{"formula": "monolayer HfSe2 on a polar monolayer of α-In2Se3-type In2Te3", "case": "2×2 on √3×√3 cells, rotated by 30°, the polar layer strained to fit, as the polar layer's dipole switches from away from HfSe2 to toward it", "xc": "HSE06-D3(BJ) on r²SCAN+rVV10 geometries", "remark": "not checked against measurements", "change in the electrostatic potential step (vacuum above minus below) [V]": 2.024}
{"formula": "monolayer GaSe-type AlSe on a polar monolayer of CuInP2Se6", "case": "√3×√3 on 1×1 cells, rotated by 30°, the polar layer strained to fit, as the polar layer's dipole switches from away from GaSe-type AlSe to toward it", "xc": "optB86b-vdW", "remark": "not checked against measurements", "change in the electrostatic potential step (vacuum above minus below) [V]": 0.575, "change in the mean electrostatic potential at GaSe-type AlSe's atoms relative to the polar layer's [V]": 0.262}